Calculated properties

HSE06 hybrid DFT gives a (100)-oriented surface of YTiGe (space group I4/mmm) (6.0 Å thin film) a work function Φ of 3.68 eV.
r2SCAN meta-GGA predicts that SrCaU₂O₈ (space group P2/m) has an average nearest-neighbor distance around Sr (CN = 8) of 2.519 Å and an average nearest-neighbor distance around Ca (CN = 8) of 2.466 Å.
r2SCAN meta-GGA predicts that a (100)-oriented surface of SrNi₂Si₂N (space group I4/mmm) (7.6 Å thin film) has a nearest-neighbor distance averaged over all atoms of 2.033 Å, a height difference between the highest and lowest nuclei in the film of 5.934 Å and a minimum interatomic distance of 1.698 Å.
HSE06 hybrid DFT predicts that the point defect Fe_{In} in chalcopyrite AgInTe₂ (1 out of 10) has an a of 6.511 Å, a lattice constant c of 12.76 Å, a mean dopant-site bond length (CN = 4) of 2.629 Å and an atomic volume change ΔΩ/Ω_0 of -1.194 %.
N12 predicts that the point defect S_{Se} (next to 6 Sn) in Ag₄Sn₂Se₅ (space group P-1) (1 out of 15) has an electronic DOS in a window of about ±0.4 eV centered on the Fermi energy of 0.486 states/eV per atom.
r²SCAN+rVV10 predicts that the point defect Zn_{Fe} in SrLaFeSnO₆ (space group Pc) (1 out of 4) (remark: not the ground state) has a net magnetic moment of the simulation cell (spin only) of 14 Bohr magnetons and a maximum site-projected spin moment of 3.902 Bohr magnetons.
BEEF-vdW gives the (110) surface of Rh5Ni (space group P4/mmm) (3.8 Å film) a work function Φ of 5.37 eV.
HISS predicts that the (010) surface of TiCu3O4 (space group Cm) (5.9 Å film) (remark: doubtful: it includes the strain energy of another functional's geometry) has a surface energy σ of 0.45 J/m^2.
GGA-PBEsol predicts that CsRb₃Br₄F₄ (space group Amm2) has a mean clamped-ion dielectric constant of 2.892 and a long-wavelength index of refraction (isotropic average) of 1.701.
PBEsol+U gives kapellasite (H₆Cu₃ZnO₆Cl₂) a maximum site-projected spin moment of 0.700 Bohr magnetons.
MS-B86bl gives a (11-20) film of SrBiO₃ (~12 Å thick, indexed on the ordered crystal's axes) an electron affinity χ of 3.76 eV.
r²SCAN+SOC predicts that the point defect Au_{Pt} in Nb₇Pt (space group R-3m) (1 out of 4) has an electronic DOS in a window of about ±0.4 eV centered on the Fermi energy of 0.794 states/eV per atom.